formula	case	theory	remark	result
isolated slab with 6 metal-atom layers built from bulk P42/nmc Hf0.5Zr0.5O2 in the (001) orientation	indexed on a 3.6 × 3.6 × 5.2 Å cell, Hf and Zr in alternate planes, with 1 × (3 O replaced by 2 N) on each face per 26 Å² cell	HSE06 on r²SCAN+rVV10 geometries	not checked against measurements; the film left that phase as it relaxed, and what it became depends on the search	surface excess energy per unit area, averaged over the top and bottom surfaces and referenced to the crystal and free NH3 and H2O at 0 K 4.255 J/m²; energy above the monoclinic bulk (space group P21/c), with NH3 and H2O referenced to the free molecules at 0 K 1259.0 meV per cation; ΔE per 3 O → 2 N substitution (vs. bare film, NH3 in, H2O out, negative if favorable) 4.731 eV; absolute vacuum-level difference between the two surfaces 0.00 eV
substrate-free HfO2 film with a thickness of 5 cation layers, cut parallel to the (111) plane of the polar Pca21 crystal	c as the polar axis, 2 O removed from each side per 45 Å² cell, 2 F added for every O removed	r²SCAN on r²SCAN+rVV10 geometries	not checked against measurements; includes the effect of the field from its faces' net charge; it may have no barrier to the lower form; only metastable	surface excess energy per unit area, averaged over the top and bottom surfaces and referenced to the crystal and free HF and H2O at 0 K -0.024 J/m²; energy above the monoclinic bulk (space group P21/c), with HF and H2O referenced to the free molecules at 0 K 54.9 meV per cation; energy of the exchange reaction between the bare film and HF, evolving H2O, per O replaced by 2 F (negative if exothermic) -2.139 eV